DFT results

| Crystal | Space group | Functional | ΔE_mix vs. Pm In2Ga3AlN6 and Pm In2Ga3ScN6 [meV/atom] |
|---|---|---|---|
| In4Ga6ScAlN12 | Cm | DFT-PBE | 1.135 |